Simulation summary

1. W2IrPt [Pmm2], 1 + 1 superlattice: DFT (PBEsol) formation energy -0.31 eV per atom
2. alpha-VIr [Cmmm]: vdW-DF-cx (remark: doubtful: it includes the strain energy of another functional's geometry) formation energy -0.54 eV per atom
3. rhombohedral AsHSr [R3m]: SCAN+rVV10 formation energy -0.85 eV per atom
4. tetragonal NaPoS2 [I4_1/amd]: PET-MAD-S 1.6 (machine-learned potential) formation energy -0.63 eV per atom
5. orthorhombic Ni4Si [Cmmm]: DFT (PBEsol) formation energy -0.22 eV per atom
6. monoclinic HgIn4SeTe2 [P2/m]: DFT (r2SCAN) formation energy -0.34 eV per atom
7. orthorhombic CoFeSi [Pnma]: rVV10 (remark: doubtful: it includes the strain energy of another functional's geometry) formation energy -0.29 eV per atom
8. hexagonal LuN4Ta2Y [P-6m2], superlattice, 2/2 stacking: MACE-MPA-0 (machine-learned potential) formation energy -1.58 eV per atom
9. MoIr2Co [Ama2]: BEEF-vdW (remark: doubtful: it includes the strain energy of another functional's geometry) formation energy -0.21 eV per atom
10. CoCuNiSi3 [R3m]: DFT (LDA) (remark: doubtful: it includes the strain energy of another functional's geometry) formation energy -0.34 eV per atom
11. rhombohedral MgOSc2 [R-3m]: hybrid DFT (HSE06) formation energy -1.51 eV per atom
12. Cr6CoRh [Pm-3], 1 + 1 superlattice: DFT (PBEsol) formation energy 0.05 eV per atom
13. hexagonal C2MoTa [P-6m2], superlattice, 3/3 stacking: MACE-MPA-0 (machine-learned potential) formation energy -0.15 eV per atom
14. AuCd-type NbPt: DFT (PBEsol) formation energy -0.67 eV per atom
15. orthorhombic ordered SnSbO2I0.5Cl0.5 [Amm2]: WC (remark: doubtful: it includes the strain energy of another functional's geometry) formation energy -1.20 eV per atom
16. tetragonal O4SnV [P-42_1m], superlattice, 2/2 stacking: AM05 (remark: doubtful: it includes the strain energy of another functional's geometry) formation energy -1.92 eV per atom
17. orthorhombic ordered Rb0.5K0.5NbO3 [Amm2], superlattice, 2/2 stacking: DFT (PBEsol) formation energy -2.61 eV per atom
18. trigonal BeCa2H2MgSb2 [P3m1], superlattice, 3/3 stacking: PET-MAD-S 1.6 (machine-learned potential) formation energy -0.64 eV per atom
19. RhSiS [P21/c]: DFT (r2SCAN) formation energy -0.64 eV per atom
20. Y4Zn2MgAl [P4/mmm], 1 + 1 superlattice: mBEEF (remark: doubtful: it includes the strain energy of another functional's geometry) formation energy -0.35 eV per atom
21. orthorhombic HfIr3Ni3Zr [Pmmm], superlattice, 2/2 stacking: DFT (PBEsol) formation energy -0.62 eV per atom
22. trigonal Ge2Hf6N [P-31m]: DFT (LDA) (remark: doubtful: it includes the strain energy of another functional's geometry) formation energy -0.55 eV per atom
23. Hf4PdCu [Cmmm]: DFT (PBEsol) formation energy -0.34 eV per atom
24. trigonal ordered ZrSnS2.5SeTe0.5 [P3m1], superlattice, 2/2 stacking: rev-vdW-DF2 formation energy -0.95 eV per atom
25. Ca2Mg4Se3S3 [P2/c], 2 + 2 superlattice: hybrid DFT (HSE06) formation energy -1.71 eV per atom
26. tetragonal ordered Ta0.5Nb0.5Co4Cu [P-4m2], superlattice, 2/2 stacking: DFT (r2SCAN) formation energy -0.01 eV per atom
27. tetragonal CoCuGaRu [P4mm]: DFT (LDA) (remark: doubtful: it includes the strain energy of another functional's geometry) formation energy 0.06 eV per atom
28. tetragonal S2Sn [I-42d]: DFT (r2SCAN) formation energy -0.42 eV per atom; vs experimental value: S2Sn (berndtite, P-3m1): formation enthalpy -0.578 eV/atom
29. monoclinic HRbTe [P2_1/m]: DFT (PBEsol) formation energy -0.49 eV per atom
30. trigonal ordered Ba0.5Sr0.5NiS3 [P-3m1], superlattice, 2/2 stacking: hybrid DFT (HSE06) formation energy -0.98 eV per atom
31. orthorhombic GaPd2Sr2 [Fdd2]: DFT (PBEsol) formation energy -0.67 eV per atom
32. tetragonal CoZn3 [I4/mmm]: vdW-DF-cx (remark: doubtful: it includes the strain energy of another functional's geometry) formation energy -0.13 eV per atom